At the SevenNet-l3i5 (machine-learned potential) level, HfZr3Ti2N6 [P-3m1] (+2% uniaxial strain along [11-20]) shows an energy difference ΔE with respect to the unstrained lattice of 3.997 meV/atom and a uniaxial stress (tension positive) of 5.638 GPa.
According to DFT-PBEsol, Sc2InAlN4 [R-3m] (-2% strain applied along the [0001] axis) has an energy difference ΔE with respect to the unstrained lattice of 5.318 meV/atom and a uniaxial stress (tension positive) of -7.640 GPa.
At the GFN1-xTB (tight binding) level, GeSi2N4 [P2_1/m] (biaxially strained by +1% in the (100) plane, cell otherwise fixed) shows an energy difference ΔE with respect to the unstrained lattice of 2.911 meV/atom and a direction-averaged in-plane stress σ_ip (positive for tension) of 3.914 GPa.
At the PET-OMAD-S (machine-learned potential) level, Sc5N4P [C2/m] (-1.5% uniaxial strain along [010], other dimensions held) shows an energy difference ΔE with respect to the unstrained lattice of 2.878 meV/atom and a uniaxial stress (tension positive) of -4.934 GPa.
At the DFT (LDA) level, Si3GeSn2 [Imm2] (under biaxial strain of +1% in the (001) plane) shows an energy difference ΔE with respect to the unstrained lattice of 1.874 meV/atom and a direction-averaged in-plane stress σ_ip (positive for tension) of 1.236 GPa.
At the PET-MAD-S 1.6 (machine-learned potential) level, Si4C3Ge [Pm] (under biaxial strain of -2% in the (001) plane) shows an energy difference ΔE with respect to the unstrained lattice of 11.88 meV/atom and a direction-averaged in-plane stress σ_ip (positive for tension) of -7.871 GPa.
At the PET-OMat-S+D3(BJ) (machine-learned potential) level, CsLiH4SO5 [Cm] (+3% biaxial strain in the (001) plane) shows an energy difference ΔE with respect to the unstrained lattice of 3.127 meV/atom and a direction-averaged in-plane stress σ_ip (positive for tension) of 1.294 GPa.
At the PET-OMAD-S+D3(BJ) (machine-learned potential) level, Ta3NbO10 [Amm2] (biaxially strained by -3.6% in the (001) plane, cell otherwise fixed) shows an energy difference ΔE with respect to the unstrained lattice of 27.85 meV/atom and a direction-averaged in-plane stress σ_ip (positive for tension) of -7.681 GPa.
According to PET-OMAD-S+D3(BJ) (machine-learned potential), Hg6SeS2Te3 [P31m] (-2.25% biaxial strain in the (10-10) plane, other dimensions held) has an energy difference ΔE with respect to the unstrained lattice of 8.271 meV/atom and a direction-averaged in-plane stress σ_ip (positive for tension) of -1.895 GPa.
At the MACE-MPA-0 (machine-learned potential) level, LaNdCuO4 [I4mm] (-2.4% strain applied along the [110] axis) shows an energy difference ΔE with respect to the unstrained lattice of 6.202 meV/atom and a uniaxial stress (tension positive) of -5.785 GPa.
According to PET-MAD-S 1.6 (machine-learned potential), K6ZnTe4 [P6_3mc] (biaxially strained by +2% in the (0001) plane, cell otherwise fixed) has an energy difference ΔE with respect to the unstrained lattice of 4.016 meV/atom and a direction-averaged in-plane stress σ_ip (positive for tension) of 0.796 GPa.
At the rev-vdW-DF2 level, BAs [P6_3/mmc] (under biaxial strain of -3% in the (0001) plane) shows an energy difference ΔE with respect to the unstrained lattice of 49.27 meV/atom and a direction-averaged in-plane stress σ_ip (positive for tension) of -15.55 GPa.
According to GFN1-xTB (tight binding), SnSi5Ge6 [P-4m2] (applied [110]–[001] shear of +3.38%) has an energy difference ΔE with respect to the unstrained lattice of 3.458 meV/atom and a τ of 1.379 GPa.
At the DFT-PBEsol level, YGa2AlN4 [Pm] (+0.8% strain applied along the [100] axis) shows an energy difference ΔE with respect to the unstrained lattice of 0.423 meV/atom and a uniaxial stress (tension positive) of 1.426 GPa.
At the DFT-PBEsol level, Sc2InAl2N5 [I4/mmm] (+1% strain applied along the [001] axis) shows an energy difference ΔE with respect to the unstrained lattice of 0.848 meV/atom and a uniaxial stress (tension positive) of 2.682 GPa.
According to DFT-PBEsol, stannite-type Cu2ZnSnS4 (under biaxial strain of +1.5% in the (110) plane) has an energy difference ΔE with respect to the unstrained lattice of 3.553 meV/atom and a direction-averaged in-plane stress σ_ip (positive for tension) of 2.036 GPa.
According to DFT (LDA), tetragonal Ru2Ge3 (biaxially strained by +1.5% in the (001) plane, cell otherwise fixed) has an energy difference ΔE with respect to the unstrained lattice of 9.087 meV/atom and a direction-averaged in-plane stress σ_ip (positive for tension) of 6.591 GPa.
At the Tersoff (force field) level, SiGe [R3m] (+1% biaxial strain in the (11-20) plane) shows an energy difference ΔE with respect to the unstrained lattice of 2.458 meV/atom and a direction-averaged in-plane stress σ_ip (positive for tension) of 1.823 GPa.
According to PET-OMat-S (machine-learned potential), spinel HgCr2S4 (-1% strain applied along the [001] axis) has an energy difference ΔE with respect to the unstrained lattice of 0.306 meV/atom and a uniaxial stress (tension positive) of -0.518 GPa.
According to DFT-PBE, ZnTlGaO4 [R3m] (+1% strain applied along the [11-20] axis) has an energy difference ΔE with respect to the unstrained lattice of 0.455 meV/atom and a uniaxial stress (tension positive) of 1.118 GPa.
At the MACE-MPA-0+D3(BJ) (machine-learned potential) level, antiperovskite Ti3AlN (-1.5% strain applied along the [110] axis) shows an energy difference ΔE with respect to the unstrained lattice of 2.608 meV/atom and a uniaxial stress (tension positive) of -4.180 GPa.
At the PET-OMat-S (machine-learned potential) level, NiCu [P-6m2] (biaxially strained by -3% in the (0001) plane, cell otherwise fixed) shows an energy difference ΔE with respect to the unstrained lattice of 30.18 meV/atom and a direction-averaged in-plane stress σ_ip (positive for tension) of -15.30 GPa.
At the PBE+D3(BJ) level, chalcopyrite CuGaSe2 [I-42d] (under biaxial strain of +2.4% in the (001) plane) shows an energy difference ΔE with respect to the unstrained lattice of 5.840 meV/atom and a direction-averaged in-plane stress σ_ip (positive for tension) of 1.723 GPa.
According to DFT-PBE, NbRu3O8 [Cmmm] (under biaxial strain of +2% in the (100) plane) (remark: doubtful) has an energy difference ΔE with respect to the unstrained lattice of 12.78 meV/atom.
According to PET-OMat-S (machine-learned potential), trigonal Te (under biaxial strain of +2% in the (0001) plane) has an energy difference ΔE with respect to the unstrained lattice of 1.480 meV/atom and a direction-averaged in-plane stress σ_ip (positive for tension) of 0.294 GPa.
According to PET-MAD-S 1.6 (machine-learned potential), orthorhombic perovskite BaTiO3 (biaxially strained by +2.4% in the (001) plane, cell otherwise fixed) has an energy difference ΔE with respect to the unstrained lattice of 15.07 meV/atom and a direction-averaged in-plane stress σ_ip (positive for tension) of 7.285 GPa.
According to DFT-PBEsol, PbCaSb4O12 [P-31m] (+2% strain applied along the [1-100] axis) has an energy difference ΔE with respect to the unstrained lattice of 2.717 meV/atom and a uniaxial stress (tension positive) of 3.304 GPa.
According to SevenNet-0 (machine-learned potential), BiSi3 [Im-3m] (under biaxial strain of +1% in the (001) plane) has an energy difference ΔE with respect to the unstrained lattice of 2.440 meV/atom and a direction-averaged in-plane stress σ_ip (positive for tension) of 1.852 GPa.
According to DFT-PBEsol, CaF2 [Fm-3m] (+2% uniaxial strain along [001]) has an energy difference ΔE with respect to the unstrained lattice of 2.004 meV/atom and a uniaxial stress (tension positive) of 2.830 GPa.
According to DFT-PBE, wurtzite InAs [P6_3mc] (under biaxial strain of -3% in the (0001) plane) has an energy difference ΔE with respect to the unstrained lattice of 18.71 meV/atom and a direction-averaged in-plane stress σ_ip (positive for tension) of -3.520 GPa.
According to PET-MAD-S 1.6+D3(BJ) (machine-learned potential), rutile HfO2 [P4_2/mnm] (biaxially strained by +2% in the (001) plane, cell otherwise fixed) has an energy difference ΔE with respect to the unstrained lattice of 14.21 meV/atom and a direction-averaged in-plane stress σ_ip (positive for tension) of 8.678 GPa.
According to MACE-MPA-0 (machine-learned potential), Al2AsSb [R3m] (-4.5% strain applied along the [0001] axis) has an energy difference ΔE with respect to the unstrained lattice of 16.41 meV/atom and a uniaxial stress (tension positive) of -4.409 GPa.